Computed values

compound  system  method  remark  segregation energy from the same defect in bulk NiSi2 (negative if bound) [eV]
diffusion of the Ni self-interstitial along the coincidence interface of Si-terminated NiSi2(111) with Ta-terminated WC-type TaN(0001)  coincidence-site match of 7:12 surface cells, θ = 10.9°, TaN strain -1%, -1%  RPBE  the same calculation in r2SCAN missed its lab check; an idealized interface  -1.71
diffusion of the Ni vacancy along the coincidence interface of Si-terminated NiSi2(111) with Si-terminated 3C-SiC(111)  matched at 9:13 surface cells, rotated by 13.9°, SiC strained by 2.9% and 2.9%  DFT-r2SCAN  this method missed its lab check; an idealized interface  -0.59
diffusion of the Ni self-interstitial along the coincidence interface of Si-terminated NiSi2(111) with Ti-terminated TiN(111)  matched at 7:12 surface cells, rotated by 10.9°, TiN strained by -2.8% and -2.8%  DFT-r2SCAN  this method missed its lab check; an idealized interface  -1.77
diffusion of the Si self-interstitial along the Σ5 (310)[001] symmetric tilt grain boundary in fluorite NiSi2  -  RPBE  not checked against measurements; the defect's lowest form includes an antisite, and might come apart  -2.87